low-density amorphous InGaZnO4 (5.53 g/cm³), O atom (bonded to 2 Ga and 1 Zn; to 1 Ga and 3 Zn without the defect; 1.74 Å from the defect) at an O vacancy (charge +2; the missing O was bonded to 1 In, 1 Ga and 1 Zn; nearest metals Ga at 2.0 Å, Zn at 2.1 Å, In at 2.3 Å, Ga at 2.6 Å and Ga at 3.3 Å) by DFT-r2SCAN (remark: not checked against measurements; a learned potential made the glass; includes a lasting rearrangement of the glass; without the cell's charged background, about 0.2 eV higher per unit of positive charge; with the core hole its sign may differ) => O 1s BE shift (initial state only) vs. mean O BE of the defect-free film 0.44 eV, initial-state chemical shift of the O 1s XPS binding energy from the same atom's defect-free value 0.18 eV